According to SCAN, the (11-20) face of MgCdTe2 (R3m, #160) (11.4 Å thick film) has an ionization energy of 5.75 eV. At the HSE06@PBE level, a 2D sheet of 2H-tungsten(IV) telluride (3-layer stack) shows an ionization energy of 4.68 eV. At the HSE06@PBE level, a 2D sheet of WMoSe4 (Pmma, #51) (2-layer stack) shows an ionization energy of 5.22 eV. At the PBE+D3(BJ)+SOC level, a 2D sheet of copper monoiodide (CuI) (P3m1, #156) (3-layer stack) shows an ionization energy of 4.39 eV. Experiment gives CuI (F-43m) an ionisation energy of 6 eV (photoemission threshold). According to HSE06, a 2D sheet of SnCdO2 (remark: doubtful) has an ionization energy of 5.91 eV. At the HSE06@PBE level, the (10-10) face of wurtzite magnesium selenide (P6_3mc, #186) (7.3 Å thick film) shows an ionization energy of 6.95 eV. At the PBE level, a sheet of GeSb2STe3 (R3m) (1 layer) (remark: doubtful) shows an ionization energy of 4.92 eV. According to PBE+D3(BJ), Zn substituting for Hg (site 2 of 2) in a sheet of Hg6Si2O7 (16.7% Zn) has an ionization energy of 5.47 eV. At the r2SCAN level, the (010) face of Ga3AsSb2 (Imm2, #44) (12.7 Å thick film) shows an ionization energy of 4.77 eV. According to PBE0@PBE, the (110) face of InAlN2 (I-42d, #122) (6.7 Å thick film) has an ionization energy of 6.42 eV. At the PBE level, the (0001) face of α-quartz silicon(IV) oxide (P3_221, #154) (5.5 Å thick film) shows an ionization energy of 8.00 eV. Experiment gives SiO2 (amorphous) an ionisation energy of 9.4 eV. At the LDA level, a 2D sheet of GeBi2Te4 (R3m, #160) (1L) (remark: doubtful) shows an ionization energy of 4.83 eV. At the PBEsol level, the (010) face of Al5PAs3Sb (Cm, #8) (4.1 Å thick film) shows an ionization energy of 5.62 eV. At the BLYP level, a (001) surface slab of lithium nitride hydride (Li4NH) (approximately 10 Å thick, with Na on the outermost Li sites) shows an ionization energy of 0.88 eV. According to PBE, the (100) face of CdHg4Se5 (I-4m2, #119) (6.6 Å thick film) has an ionization energy of 5.33 eV. At the MS2 level, a sheet of Al2SeS (R3m) (2 layers) shows an ionization energy of 6.10 eV.